At the DFT-r2SCAN level, Pb₂HfTiO₆ (I4mm) (remark: doubtful: it includes the strain energy of another functional's geometry) shows an energy relative to the composition-weighted average of PbTiO₃ and PbHfO₃ in their P4mm forms of 7.477 meV atom⁻¹.